Calculated properties

1. YBiO₃ (yttrium bismuth oxide) in #12: r2SCAN meta-GGA mean electron mass 0.77 m_e
2. Cs₂N₂S in #15: r²SCAN+rVV10 mean electron mass 1.40 m_e
3. C₁₈H₁₅NO₂ in #2: r²SCAN+rVV10 mean electron mass 8.70 m_e
4. AuSbSe₃ in #12: r²SCAN+rVV10 mean electron mass 0.66 m_e
5. CsRbSeO₃ in #164: r2SCAN meta-GGA mean electron mass 2.00 m_e
6. BeGeCl₄ in #63: r²SCAN+rVV10 mean electron mass 0.72 m_e
7. Rb₃Ag₂HP₄O₁₄ in #2: r2SCAN meta-GGA mean electron mass 3.10 m_e
8. BiCrNbO₆ (bismuth chromium niobium oxide) in #35: r²SCAN+U mean electron mass 0.91 m_e
9. CaMg₂AsN in #123: r2SCAN meta-GGA mean electron mass 0.09 m_e
10. UO₂Br in #63: r²SCAN+rVV10 mean electron mass 22.00 m_e
11. LiMgCrO₄ (lithium magnesium chromium oxide) in #63: r²SCAN+U mean electron mass 11.00 m_e
12. Fr₂PoBr₄Cl₂ in #139: r²SCAN+rVV10 mean electron mass 0.53 m_e
13. C₁₂H₁₀CdCl₂N₆S₂ in #13: r²SCAN+rVV10 mean electron mass 2.90 m_e
14. Cs3RbCd2Ge2 in Pm: r2SCAN meta-GGA mean electron mass 0.56 m_e
15. Na3BiPu2S6 in C2/m: r2SCAN meta-GGA mean electron mass 20.00 m_e
16. protoamphibole Mg₇Si₈O₂₂F₂: r2SCAN meta-GGA mean electron mass 0.48 m_e